At the r2SCAN on HSE06 geometries level, a missing magnesium atom paired with boron on the magnesium site in cubic MgO (Fm-3m, #225) (0 charge state, S = 1/2, symmetry close to Cs) (remark: HSE06, which gave the structure, may spread the hole too far) shows a net spin on all the B atoms of 0.00 electrons, a net spin on all the Mg atoms of -0.02 electrons and a net spin on all the O atoms of 1.02 electrons.

At the DD-PBE0 on HSE06 geometries level, oxygen on the nitrogen site paired with boron on the nitrogen site in hexagonal BN (defect charge 0, spin quantum number S = 1/2, quasi-C1 symmetry, lattice fixed at experiment) shows a net spin on all the B atoms of 0.83 electrons, a net spin on all the N atoms of 0.16 electrons and a net spin on all the O atoms of 0.01 electrons.